compound & space group & system & method & result \\
\hline
NiAs-type SnIr & P6_3/mmc & - & PBE & formation enthalpy -0.2 eV/atom \\
HgMgNa2 & P6_3/mmc & - & vdW-DF-cx & density of states N(E) averaged over approximately EF ± 0.2 eV 0.471 states/eV per atom; Hill-averaged shear modulus GH 6.63 GPa; modulus of elasticity (Hill average) 18.40 GPa; elastic modulus C11 38.48 GPa; elastic modulus C12 31.19 GPa; elastic modulus C13 17.27 GPa \\
Zn2STe & P3m1 & -1.5% equibiaxial strain in (11-20) & PBEsol & a-axis lattice constant 4.006 Å; c-axis lattice parameter 6.546 Å; volumetric mass density 5.227 g/cm^3; mean nearest-neighbour (NN) spacing 2.383 Å; d_min(Zn–first shell) 2.297 Å; distance from Zn to its farthest first-shell neighbor 2.605 Å \\
ZrHfO4 & P21/m & at 6 GPa & PBE & theoretical Eg^dir 4.370 eV \\